DFT results

Crystal & Space group & Theory & Calculated VBM–CBM gap [eV] \\
\hline
tetragonal Ag1 Au1 In2 Se4 & I$\bar{4}$ & HISS & 0.84 \\
tetragonal O1 Sr2 Te1 & P4/nmm & DFT-r2SCAN & 2.38 \\